Calculated properties

With PET-OMat-S (machine-learned potential), we obtain for Sn<sub>5</sub>S<sub>2</sub>SeTe<sub>2</sub> in #107 (pressurized to 1.5 GPa) a mean atomic volume of 28.4 A^3/atom.
With HSE06@PBE, we obtain for B-Nb<sub>2</sub>O<sub>5</sub> a calculated minimum vertical band gap of 4.710 eV. Experimentally, Nb2O5 (orthorhombic, Pbam) has a band gap of 3.5 eV.